DFT results

amorphous SiO2 with 4.1 OH per nm², reaction O-H* + Ru(acac)3 → O-Ru(acac)2* + Hacac (Ru(acac)3 = tris(acetylacetonato)ruthenium) at a full inhibitor layer of (dimethylamino)trimethylsilane (bound by SiMe3(NMe2) + H* → SiC3H9* + C2H7N; 2.8 per nm²), less one molecule per cell,, 1.45 nm² cell / HSE06-D3(BJ)//r2SCAN+rVV10 (remark: not checked against measurements; one patch of a glass that a learned potential made; the slab has a lower form; the top may be a constrained point on the way into the layer) / transition-state energy (relative to the separated reactants) 1.07 eV